Computed values

* In4Na3CsTe8 (space group P4/mcc, no. 124): r2SCAN+rVV10 cell volume per atom 33 Å³ per atom
* Zn2CaN2 (space group P-3m1, no. 164): HSE06 E_form -0.4 eV per atom
* Mg3SeS2 (space group Cc, no. 9): r2SCANh calculated VBM–CBM gap 4.3 eV
* CuLuSe2 (space group P2/m, no. 10): DD-r2SCANH with spin-orbit coupling DD-r2SCANH minimum direct gap minus fundamental gap 0.33 eV
* Ru18Ni6Ca9K2P24 (space group Cmm2, no. 35): r²SCAN magnetic moment per atom 0.0 μB per atom
* Zn3BeTe4 (space group Pmn21): HSE06 calculated E_g^dir 2.63 eV
* Ca3Pb2SnTe6 (space group C2/m): r2SCAN+rVV10 magnetic moment per atom 0.0 μB per atom
* ScKO2 (space group R-3m, no. 166): PBEsol cell volume per atom 13 Å³ per atom